Simulation summary

We ran r2SCAN+rVV10 on tetragonal (P42/nmc) HfO2 with La on 6.25% of the cation sites and Nb on 6.25% of the cation sites (stress-free, one quasi-random Hf28La2Nb2O64 cell) (remark: the tetragonal cell is distorted, and is tetragonal only on average) and found that its effective number of nearest neighbors of O is 3.2 and its mean bond length of oxygen atoms is 2.130 Å.
We ran r2SCAN+rVV10 on Ge-doped m-Hf0.5Zr0.5O2 (P21/c), 25 cat% Ge (stress-free, one quasi-random Hf12Zr12Ge8O64 cell) (remark: the monoclinic phase is strongly distorted) and found that its effective number of nearest neighbors of O is 2.8 and its mean bond length of oxygen atoms is 2.034 Å.